GGA-PBEsol run on tetragonal Al3As2Sb (I-4m2), neutral native aluminum interstitial, pure-element reservoirs, 30-atom supercell finished: formation energy = 2.23 eV
GGA-PBEsol run on cinnabar-type HgSe, neutral vacancy on the mercury sublattice, Se-rich limit, 24-atom supercell finished: formation energy = 1.58 eV
GGA-PBEsol run on WMo2Si6 (C222), neutral W vacancy, 36-atom cell, from the pure elements finished: formation energy = 2.68 eV
optB88-vdW run on YAlO3 (Imma), neutral O vacancy (5-fold site), 40-atom cell, from the pure elements (remark: doubtful: it includes the strain energy of another functional's geometry) finished: formation energy = 7.07 eV
GGA-PBE run on orthorhombic NbTi3Si4 (Pmmm), neutral vacancy on the titanium sublattice (site 3 of 3), pure-element reservoirs, 32-atom supercell finished: formation energy = 1.92 eV
r²SCAN run on fluorite-type LuH2 (Fm-3m), neutral H vacancy, 24-atom cell, H-rich finished: formation energy = 1.46 eV
PET-OMat-S+D3(BJ) (machine-learned potential) run on InGaP2 (P3m1), neutral In vacancy, 36-atom cell, from the pure elements finished: formation energy = 3.60 eV
r²SCAN+SOC run on rhombohedral MoIr (R-3m), neutral vacancy on the iridium sublattice, Ir-rich limit, 32-atom supercell (remark: doubtful: it includes the strain energy of another functional's geometry) finished: formation energy = 3.13 eV
GGA-PBE run on tetragonal CuHf2Sb3 (P-4m2), neutral vacancy on the antimony sublattice (5-fold site), pure-element reservoirs, 24-atom supercell finished: formation energy = 2.64 eV
SevenNet-0+D3(BJ) (machine-learned potential) run on monoclinic W2Mo2S5Se3 (Pm), neutral antisite sulfur on the molybdenum sublattice (next to 5 S and 1 Se), pure-element reservoirs, 24-atom supercell finished: formation energy = 4.43 eV
SevenNet-0 (machine-learned potential) run on cubic Be4TeO7 (F-43m), neutral hydrogen interstitial, pure-element reservoirs, 48-atom supercell finished: formation energy = -0.63 eV
GGA-PBE run on tetragonal BaTiO3 (P4mm), neutral Ba vacancy, 30-atom cell, from the pure elements finished: formation energy = 8.37 eV
PET-OMAD-S (machine-learned potential) run on rhombohedral HfZrCN (R3m), neutral vacancy on the hafnium sublattice, pure-element reservoirs, 28-atom supercell finished: formation energy = 6.04 eV
r²SCAN run on trigonal Be2YNbSi2 (P-3m1), neutral boron interstitial, 24-atom supercell, +2% in-plane biaxial strain, (0001)-oriented in the ordered crystal's frame, pure-element reservoirs (remark: doubtful: it includes the strain energy of another functional's geometry) finished: formation energy = 1.60 eV
PBE+D3(BJ) run on BiInSe3, neutral vacancy on the selenium sublattice (next to 1 Bi and 2 In) in a sheet, pure-element reservoirs, 20-atom supercell (remark: doubtful: it includes the strain energy of another functional's geometry) finished: formation energy = 2.21 eV
GGA-PBE run on Ti (Fm-3m), neutral Ti interstitial, 27-atom cell, from the pure elements (remark: doubtful: it includes the strain energy of another functional's geometry) finished: formation energy = 3.57 eV
GGA-PBE run on trigonal SnGeSi (P3m1), neutral vacancy on the germanium sublattice (next to 3 Ge and 1 Si), pure-element reservoirs, 36-atom supercell finished: formation energy = 2.45 eV
PET-MAD-S 1.6 (machine-learned potential) run on trigonal PtPd2 (P-3m1), neutral vacancy on the palladium sublattice (next to 9 Pd and 3 Pt), Pd-rich limit, 24-atom supercell finished: formation energy = 1.29 eV
r²SCAN+D3(BJ) run on Sb4SeTe5 (P-1), neutral Te vacancy (site 2 of 3), 30-atom cell, from the pure elements (remark: doubtful: it includes the strain energy of another functional's geometry) finished: formation energy = 1.37 eV
GGA-PBE run on triclinic Si2GeN4 (P1), neutral native germanium interstitial, pure-element reservoirs, 28-atom supercell (remark: doubtful: it includes the strain energy of another functional's geometry) finished: formation energy = 4.73 eV
GGA-PBE run on monoclinic Nb4CN3 (Cm), neutral vacancy on the niobium sublattice (next to 1 C and 5 N), pure-element reservoirs, 24-atom supercell finished: formation energy = 3.37 eV
DFT-LDA run on monoclinic HfTiO4 (P21), neutral vacancy on the oxygen sublattice (site 4 of 4), pure-element reservoirs, 24-atom supercell (remark: doubtful: it includes the strain energy of another functional's geometry) finished: formation energy = 6.16 eV
LDA+SOC run on trigonal SnSi2Ge3 (P3m1), neutral antisite silicon on the germanium sublattice (next to 4 Si), pure-element reservoirs, 24-atom supercell (remark: doubtful: it includes the strain energy of another functional's geometry) finished: formation energy = 0.06 eV
GGA-PBEsol run on trigonal Zr6CN5 (P-3m1), neutral native carbon interstitial, pure-element reservoirs, 36-atom supercell finished: formation energy = 4.25 eV